monoclinic ordered Hf<sub>0.5</sub>Zr<sub>0.5</sub>O<sub>2</sub> in #7, (V<sub>O</sub> + F<sub>O</sub>) complex, polar orthorhombic phase, Hf and Zr in alternate (001) planes, charge +1, on the O site with 2 Hf at 2.12 to 2.24 Å and 2 Zr at 2.15 to 2.26 Å and the O site with 2 Hf at 2.04 to 2.13 Å and 1 Zr at 2.17 Å, atom: F with 2 Hf at 2.15 to 2.28 Å, 1 Zr at 2.31 Å and 5 O at 2.49 to 2.71 Å, part of the defect | r2SCAN meta-GGA | net Bader charge on F in the ground state -0.81 e
clean (010)-oriented NiSi surface (Pnma convention, b shorter than a and c), F atom (bonded to Si of the surface; one of 2 alike) of reacted XeF2 (split into Xe (on Ni) and 2 × F (on Si)), adsorbate coverage of 0.89 per nm² | r²SCAN on r²SCAN+rVV10 geometries (remark: the thin slab distorts; the surface is metastable, as it has a lower form; other products may be lower) | net Bader charge of the fluorine atom in the ground state -0.87 e | q<sub>Bader</sub>(F) with the core hole (hole charge included) -0.08 e | core-hole-induced increase in the adsorbate's Bader electron count (overestimates CT) 0.26
AlN(0001) with 0.75 ML NH<sub>2</sub> and 0.25 ML NH<sub>3</sub> together capping every top Al atom, F atom (in HF, which has no bond to the surface; bonded to H; donating an H bond to F) of reacted F2 (split into HF (with H from the slab, with no bond to the surface) and F (on Al)), adsorbate coverage of 1.00 per nm² | r²SCAN on r²SCAN+rVV10 geometries (remark: the slab has an unscreened polarization field; other products may be lower) | net Bader charge of the fluorine atom in the ground state -0.82 e | q<sub>Bader</sub>(F) with the core hole (hole charge included) -0.14 e | core-hole-induced increase in the adsorbate's Bader electron count (overestimates CT) 0.09
α-cristobalite SiO<sub>2</sub>(101) surface with 4.9 single silanol groups per nm², F atom (in a molecule with no bond to the surface; bonded to C; one of 6 alike) of intact adsorbed hexafluoroacetylacetone (enol), adsorbate coverage of 0.61 per nm² | r²SCAN on r²SCAN+rVV10 geometries | net Bader charge of the fluorine atom in the ground state -0.66 e | q<sub>Bader</sub>(F) with the core hole (hole charge included) 0.07 e | core-hole-induced increase in the adsorbate's Bader electron count (overestimates CT) 0.04 | initial-state ΔBE(F 1s) range across like atoms (max − min) 0.18 eV
an extra F atom in amorphous Mo2C, in one cell, at the most stable site, with nearby atoms Mo 2.22, Mo 2.23, Mo 2.23, Mo 2.26 Å away | r2SCAN meta-GGA (remark: a most stable site has a host atom moved to another place, and a lower one may have been missed; a learned potential made the glass) | net Bader charge of the fluorine atom -0.82 e | approx. partial volume V_F 9.5 Å³ | largest displacement of any host atom (here C) 2.90 Å
an extra F atom in amorphous Ta4N5, in one cell, at the highest saddle of the easiest endless path, with nearby atoms Ta 2.01, Ta 2.09, N 2.18, Ta 2.31 Å away | r2SCAN meta-GGA (remark: a learned potential made the glass) | net Bader charge of the fluorine atom -0.79 e | approx. partial volume V_F 11.3 Å³ | largest displacement of any host atom (here N) 0.53 Å
tetragonal Ru<sub>2</sub>Al<sub>3</sub> in #139, F bound to the Al vacancy, lowest-energy Al site, F coordinated by 4 Al and 1 Ru | r2SCAN meta-GGA | F Bader charge -0.92 e | F Bader volume 10.0 Å³
corundum (Al<sub>2</sub>O<sub>3</sub>), (Ge<sub>Al</sub> + F<sub>O</sub>) complex, charge 0, atom: F with 3 Al at 1.79 to 2.08 Å, 1 O at 2.26 Å and 1 Ge at 2.33 Å, part of the defect | r2SCAN meta-GGA | net Bader charge on F in the ground state -0.94 e
fluorine-passivated Si(111) surface with one F per outermost Si atom, surface F atom (bonded to Hf of the adsorbate; 0.1 Å above the adsorbate-free surface's top heavy atom) beside reacted HfCl4 (split into Cl3FHf (with F from the slab, on F) and Cl (on Si)), adsorbate coverage of 0.87 per nm² | r²SCAN on r²SCAN+rVV10 geometries (remark: an idealized termination; other products may be lower) | net Bader charge of the fluorine atom in the ground state -0.73 e | q<sub>Bader</sub>(F) with the core hole (hole charge included) -0.02 e
pristine cobalt (0001) substrate, F atom (in F5Mo; bonded to Mo) of reacted MoF6 (split into F5Mo (on Co) and F (on Co)), adsorbate coverage of 1.19 per nm² | r²SCAN on r²SCAN+rVV10 geometries (remark: other products may be lower) | net Bader charge of the fluorine atom in the ground state -0.56 e | q<sub>Bader</sub>(F) with the core hole (hole charge included) 0.03 e | core-hole-induced increase in the adsorbate's Bader electron count (overestimates CT) 0.88
β-Si3N4(0001) with 6.0 NH2 and 6.0 NH per nm², F atom (bonded to W; one of 6 alike) of intact adsorbed WF6, coverage 0.67 per nm² | r²SCAN on r²SCAN+rVV10 geometries (remark: less sure, as electrons probably drifted into a level that the hole pulls down) | q<sub>Bader</sub>(F) with the core hole (hole charge included) 0.03 e | core-hole-induced increase in the adsorbate's Bader electron count (overestimates CT) 0.16
Ru(0001) with a quarter monolayer of atomic oxygen adsorbed at hcp hollows in a (2×2) arrangement, F atom (in a molecule with no bond to the surface; bonded to Cl; F-Cl 1.67 Å) of intact adsorbed ClF3, adsorbate coverage of 0.99 per nm² | r²SCAN on r²SCAN+rVV10 geometries (remark: partly dissociated, with a bond stretched by over 18%; at best metastable, as a reacted form is lower; a charge-transfer final state, so the main line may lie higher) | q<sub>Bader</sub>(F) with the core hole (hole charge included) 0.04 e | core-hole-induced increase in the adsorbate's Bader electron count (overestimates CT) 0.94
TiAl in P4/mmm, F trapped at a vacancy of Al, F next to 4 Ti | r2SCAN meta-GGA (remark: run without spin, though r2SCAN would give the crystal moments) | F Bader charge -0.87 e | F Bader volume 10.4 Å³
single F atom inserted into amorphous WSi<sub>2</sub>, in one cell, at the highest saddle of the easiest endless path, with nearby atoms Si 1.70, W 2.15, Si 2.49 Å away | r2SCAN meta-GGA (remark: a learned potential made the glass) | net Bader charge of the fluorine atom -0.93 e | approx. partial volume V_F 14.1 Å³ | largest displacement of any host atom (here Si) 1.30 Å
fluorinated monoclinic HfO<sub>2</sub>(001) with 7.6 × 10¹⁴ bridging F atoms/cm², surface F atom (bonded to 2 Hf; level with the surface's top heavy atom; one of 4 alike) | r²SCAN on r²SCAN+rVV10 geometries (remark: one of several forms of this termination; the surface is metastable, as it has a lower form) | net Bader charge of the fluorine atom in the ground state -0.74 e | q<sub>Bader</sub>(F) with the core hole (hole charge included) 0.00 e
hexagonal La<sub>2</sub>O<sub>3</sub> in #164, (V<sub>La</sub> + F<sub>O</sub>) complex, charge -2, on the O site with 4 La at 2.37 to 2.45 Å, atom: F with 3 La at 2.47 to 2.50 Å and 3 O at 2.81 to 3.07 Å, part of the defect | r2SCAN meta-GGA | net Bader charge on F in the ground state -0.83 e
bare CoSi2(111), ending in a Si-Co-Si trilayer, F atom (bonded to Si; one of 2 alike) of intact adsorbed SiF2, coverage 0.91 per nm² | r²SCAN on r²SCAN+rVV10 geometries | net Bader charge of the fluorine atom in the ground state -0.84 e | q<sub>Bader</sub>(F) with the core hole (hole charge included) -0.06 e | core-hole-induced increase in the adsorbate's Bader electron count (overestimates CT) 0.78
cubic Al in #225, decohesion at a (111) layer of interstitial fluorine atoms, 1 F per 4 primitive in-plane unit cells (planar density 3.63 × 10¹⁴ cm⁻²), electrically neutral cell, cleaved between layers initially 2.30 Å apart, F on the relaxed fracture surface | r2SCAN meta-GGA | F Bader charge -0.87 e | shortest F-Al interatomic distance 1.678 Å | F height above the topmost host atom 1.68 Å
rutile GeO<sub>2</sub> in #136, (V<sub>Ge</sub> + F<sub>O</sub>) complex, charge -3, atom: F with 2 Ge at 1.90 to 1.91 Å, part of the defect | r2SCAN meta-GGA | net Bader charge on F in the ground state -0.75 e
clean cubic TaN(100) in a distorted geometry, F atom (in F6Mo; bonded to Mo, and to Ta of the surface; one of 4 alike) of reacted MoF6 (split into F5Mo (on N and Ta) and F (on Ta)), adsorbate coverage of 0.65 per nm² | r²SCAN on r²SCAN+rVV10 geometries (remark: the thin slab distorts; the surface is metastable, as it has a lower form; other products may be lower) | net Bader charge of the fluorine atom in the ground state -0.70 e | q<sub>Bader</sub>(F) with the core hole (hole charge included) -0.03 e | core-hole-induced increase in the adsorbate's Bader electron count (overestimates CT) 0.52 | initial-state ΔBE(F 1s) range across like atoms (max − min) 0.07 eV
pristine molybdenum (110) substrate, F atom (bonded to 3 Mo of the surface) of reacted SiF4 (split into F3Si (on Mo) and F (on Mo)), adsorbate coverage of 0.89 per nm² | r²SCAN on r²SCAN+rVV10 geometries (remark: other products may be lower) | net Bader charge of the fluorine atom in the ground state -0.75 e | q<sub>Bader</sub>(F) with the core hole (hole charge included) -0.09 e | core-hole-induced increase in the adsorbate's Bader electron count (overestimates CT) 0.36
bare NiAl(110), F atom (bonded to Al and Ni of the surface; one of 2 alike) of reacted SF4 (split into S (on Al and Ni), 2 × F (on Al and Ni) and 2 × F (on Al)), coverage 1.08 per nm² | r²SCAN on r²SCAN+rVV10 geometries (remark: other products may be lower) | net Bader charge of the fluorine atom in the ground state -0.84 e | q<sub>Bader</sub>(F) with the core hole (hole charge included) -0.09 e | core-hole-induced increase in the adsorbate's Bader electron count (overestimates CT) 0.35
dimerized (100) surface of Si<sub>0.5</sub>Ge<sub>0.5</sub> with (2×1) periodicity and one hydrogen atom adsorbed on each dimer atom, F atom (in C4F6; bonded to C; F-C 1.34 Å; one of 3 alike) of reacted hexafluorobutadiene (inserted into a surface Ge-Si bond), adsorbate coverage of 0.82 per nm² | r²SCAN on r²SCAN+rVV10 geometries (remark: one random arrangement of the alloy; other products may be lower) | net Bader charge of the fluorine atom in the ground state -0.65 e | q<sub>Bader</sub>(F) with the core hole (hole charge included) 0.06 e | core-hole-induced increase in the adsorbate's Bader electron count (overestimates CT) 0.26 | initial-state ΔBE(F 1s) range across like atoms (max − min) 0.14 eV
monoclinic ZrO<sub>2</sub> in #14, (H<sub>i</sub> + F<sub>i</sub>) complex, charge 0, atom: F with 3 Zr at 2.14 to 2.42 Å and 6 O at 2.27 to 2.63 Å, part of the defect | r2SCAN meta-GGA | net Bader charge on F in the ground state -0.80 e
trigonal Ta<sub>2</sub>N in #162, F<sub>i</sub> center, most stable position, F coordination: 4 Ta + 3 N | r2SCAN meta-GGA | F Bader charge -0.83 e | F Bader volume 7.5 Å³
tetragonal Ti<sub>2</sub>N in #136, F bound to the N vacancy, F coordinated by 6 Ti | r2SCAN meta-GGA | F Bader charge -0.91 e | F Bader volume 8.8 Å³
IrO2 in P42/mnm, F migration by the interstitial mechanism, at the highest saddle for diffusion in three dimensions, F next to 2 Ir and 4 O, host O displaced off the lattice sites | r2SCAN meta-GGA | F Bader charge -0.58 e | F Bader volume 8.8 Å³
pristine copper (111) substrate, F atom (bonded to C; one of 3 alike) of intact adsorbed CF3COOH, adsorbate coverage of 1.14 per nm² | r²SCAN on r²SCAN+rVV10 geometries (remark: the hole is probably overscreened in this small cell; a charge-transfer final state, so the main line may lie higher) | q<sub>Bader</sub>(F) with the core hole (hole charge included) 0.04 e | core-hole-induced increase in the adsorbate's Bader electron count (overestimates CT) 0.67
a-InGaZnO<sub>4</sub> functionalized with OH at 6.9 groups/nm², F atom (bonded to Mo, and to In of the surface; one of 2 alike) of intact adsorbed MoF6, adsorbate coverage of 0.86 per nm² | r²SCAN on r²SCAN+rVV10 geometries (remark: one small patch, and a learned potential made the glass; the surface is metastable, as it has a lower form; at best metastable, as a reacted form is lower; a bond of the surface opens) | net Bader charge of the fluorine atom in the ground state -0.70 e | q<sub>Bader</sub>(F) with the core hole (hole charge included) -0.02 e | core-hole-induced increase in the adsorbate's Bader electron count (overestimates CT) 0.20 | initial-state ΔBE(F 1s) range across like atoms (max − min) 0.26 eV
alpha-CaF<sub>2</sub>, Y<sub>Ca</sub> center, charge +1, atom: F with 1 Y at 2.28 Å and 3 Ca at 2.41 to 2.42 Å, 2.3 Å from the defect | r2SCAN meta-GGA | net Bader charge on F in the ground state -0.84 e | change in F Bader charge relative to the perfect crystal 0.01 e
hydroxylated wurtzite ZnO(0001) with a bridging OH density of 5.6 × 10¹⁴ cm⁻², F atom (in F5W; bonded to W; one of 4 alike) of the adsorbed product of the step O-H* + WF6 → O-WF5* + HF, adsorbate coverage of 0.92 per nm² | r²SCAN on r²SCAN+rVV10 geometries (remark: the slab has an unscreened polarization field; the product may have lower forms) | net Bader charge of the fluorine atom in the ground state -0.64 e | initial-state ΔBE(F 1s) range across like atoms (max − min) 0.26 eV
hydroxylated anatase TiO2(001), with 4.7 terminal OH per nm², F atom (in F5Mo; bonded to Mo, and to Ti of the surface; F-Mo 1.99 Å, F-surface Ti 2.12 Å) of reacted MoF6 (split into F5MoO (with O from the slab, on Ti) and F (on Ti)), coverage 0.78 per nm² | r²SCAN on r²SCAN+rVV10 geometries (remark: the real surface's full reconstruction is left out; other products may be lower) | net Bader charge of the fluorine atom in the ground state -0.71 e | q<sub>Bader</sub>(F) with the core hole (hole charge included) 0.00 e | core-hole-induced increase in the adsorbate's Bader electron count (overestimates CT) 0.23